Calculated properties

r2SCAN predicts that TaLaBa2O6 (space group R-3, rhombohedral) has an electron effective mass m* of 0.81 m0.

PBE predicts that GeSi9 (space group R3m, rhombohedral) has an electron effective mass m* of 0.27 m0.

PBE predicts that ZnAlInO4 (space group R3m, rhombohedral) (ε_biax = +2% in the (0001) plane) has an electron effective mass m* of 0.24 m0.

PBE+D3(BJ) predicts that gamma-GaSe (space group R3m) (+2% biaxial strain in the (0001) plane, other dimensions held) has an electron effective mass m* of 0.08 m0. In experiments on unstrained GaSe (phase not stated), the electron mass is 1.6 m_e (along c, indirect-gap conduction band minimum).

GFN1-xTB (tight binding) predicts that Mo4SSe7 (space group Cm, monoclinic) (remark: doubtful: it relaxed to a cell whose proportions differ from the given one's by over 8%) has an electron effective mass m* of 1.03 m0.

PBEsol gives Al3GaO6 (space group R-3, rhombohedral) an electron effective mass m* of 0.35 m0.

mBJ gives BaHfSi3O9 (space group P-6c2) (-0.8% biaxial strain in the (0001) plane) an electron effective mass m* of 2.67 m0.

PBE+U gives TaSbO5 (space group P2/m) an electron effective mass m* of 0.35 m0.

PBEsol gives WSnO5 (space group I4mm, tetragonal) (lattice fixed to that of TiWO5) (remark: doubtful) an electron effective mass m* of 1.11 m0.

PBEsol predicts that Pb2ZrTiO6 (space group P4/mmm) (at 3 GPa) (remark: doubtful) has an electron effective mass m* of 0.73 m0.

PBEsol+D3(BJ) predicts that GaInCu2O4 (space group P2/m, monoclinic) (-1% strain applied along the [100] axis) has an electron effective mass m* of 0.49 m0.

PBE+D3 predicts that Cd6Te5Se (space group P31m) (+1.6% biaxial strain in the (0001) plane) has an electron effective mass m* of 0.05 m0.